First-principles data

PET-OMAD-S (machine-learned potential) gives monoclinic Ge2SnC2 (C2/m) (remark: doubtful: it relaxed to a cell whose proportions differ from the given one's by over 8%) a bulk elastic modulus of 82 GPa. PBEsol gives orthorhombic NaCuSe (Cmme) (biaxially strained by -1% in the (001) plane) a lattice parameter a of 6.779 Å, a unit-cell parameter b of 8.454 Å, a cell length c of 5.089 Å, a volumetric mass density of 3.770 g/cm³, a ⟨d_NN⟩ of 2.469 Å and a distance from copper to the closest atom in its first coordination shell of 2.248 Å.